| compound | symmetry | system | method | result |
|---|---|---|---|---|
| TiO | P-62m | Sr incorporated on the Ti sublattice (Sr_Ti) (6-fold site), substituted fraction x = 1/18 | BEEF-vdW | density of states within about 0.4 eV of the Fermi energy 0.232 states/eV per atom |
| Zr3C | R-3m | (11-20) surface, 4.9 Å film | PBEsol | computed band gap Eg 0.00 eV |
| BePb3S4 | P-43m | - | PBEsol | computed band gap Eg 0.00 eV |
| TiNbSi | P31m | Mo substituting for Ti, 1 in 9 | r2SCAN+SOC | density of states within about 0.4 eV of the Fermi energy 0.736 states/eV per atom |